| formula | symmetry | method | bulk elastic modulus [GPa] |
|---|---|---|---|
| ZnAl3 | C2/m | PBEsol | 84 |
| Pt4NiAu | P4/mmm | PBEsol | 251 |
| V6CrRu5 | Immm | r2SCAN | 269 |
| Mn3Al3SiGe2 | Fmm2 | PBEsol | 170 |